DFT results

the second TS in the aqueous In-N bond-breaking reaction between HCl and the In(OH)2(H2O)-NHIn(OH)2(H2O) cluster model of InN (3 further explicit waters, etchant at 1 mol/L, its parts already together, a path on which the metal first binds the new group; at this point: In-N breaks and H transfer) was studied in B3LYP-D4/C-PCM, where its In–N distance to the leaving group equals 2.946 Å and its imaginary frequency (absolute value) equals 139 cm⁻¹.